Au2Cu (I4/mmm, No. 139); GGA-PBEsol; polycrystalline transverse sound velocity 1.362 km s⁻¹; Θ_D (elastic) 185.9 K
La4SnSeS2 (I-4m2, No. 119); GGA-PBEsol; cell volume per atom 27.6 Å³/atom